DFT results

## CdZn2SSe2 [Cm], -0.5% uniaxial strain along [100]
HSE06@PBE results
calculated lowest direct bandgap: 1.889 eV

## Sn4TeS3Se4 [P3m1]
PBE results
calculated lowest direct bandgap: 0.670 eV

## InGaAl2N4 [P3m1]
HSE06 results
calculated lowest direct bandgap: 2.326 eV

## Sn2SiGeO8 [Pmmm], +0.5% uniaxial strain along [100]
r²SCAN results
calculated lowest direct bandgap: 1.821 eV